compound & space group & case & functional & remark & result \\
\hline
Mo2SSe2Te & Cm & sheet, 2 layers & r2SCAN+rVV10 & - & calculated smallest direct gap 1.335 eV \\
trigonal titanium chromium aluminum carbide Ti$_3$CrAl$_2$C$_2$ & P3m1, #156 & V$_{Ti}^{0}$ (site 1 of 3), 32-atom supercell, elemental reference states & DFT (PBEsol) & - & formation energy 4.9 eV \\
monoclinic cadmium gallium oxide CdGa$_4$O$_7$ & C2/c, #15 & O$_{i}^{0}$, simulation box of 24 atoms & DD-r2SCANH & - & calculated widest gap near the Fermi level 5.225 eV; calculated gap between filled and empty levels 5.225 eV \\
monoclinic SrMg$_2$Zn$_9$ intermetallic & C2/m, #12 & - & vdW-DF2 & - & density of states within about 0.4 eV of the Fermi level 0.290 states/eV per atom \\
tetragonal WPd$_{12}$Sn$_3$ intermetallic & P4/mmm, #123 & W$_{Pd}^{0}$ (site 1 of 5), 32-atom supercell, elemental reference states & N12 & doubtful: it includes the strain energy of another functional's geometry & formation energy 0.7 eV \\
orthorhombic ordered Sn$_2$SbTe$_{0.5}$Se$_{0.5}$ & Fmm2, #42 & V$_{Sb}^{0}$, simulation box of 32 atoms & r2SCAN+SOC & - & density of states within about 0.4 eV of the Fermi level 0.364 states/eV per atom \\
tetragonal Ca$_2$Pt$_4$AuSn$_3$ intermetallic & P-4m2, #115 & V$_{Pt}^{0}$ (site 1 of 3), 30-atom supercell, elemental reference states & MACE-MPA-0 (machine-learned potential) & - & formation energy 1.1 eV \\
chalcopyrite silver aluminium sulfide & - & Hg$_{Al}$, 1 in every 8 substituted & DFT (r2SCAN) & - & net spin moment of the cell 0.930 μB; largest spin moment on one atom 0.074 μB \\
Cu2Al2Se3Te & C2 & Br substituting for Se (site 2 of 2), 1 in 12 & hybrid DFT (HSE06) & - & calculated widest gap near the Fermi level 1.676 eV; calculated gap between filled and empty levels 0.000 eV \\
Hf2Co2In & - & (100) film, about 7 Å thick (on the ordered crystal's own axes), with Mn for the outermost Co & DFT (r2SCAN) & - & work function 3.9 eV \\
Ta9VGe6 & Amm2 & neutral Ta vacancy (next to 5 Ge, 8 Ta and 2 V), 32-atom cell & hybrid DFT (HSE06) & - & density of states within about 0.4 eV of the Fermi level 0.401 states/eV per atom \\
orthorhombic Pt$_3$Sn$_2$ intermetallic & Cmcm, #63 & - & MS-PBEl & - & density of states within about 0.4 eV of the Fermi level 0.392 states/eV per atom \\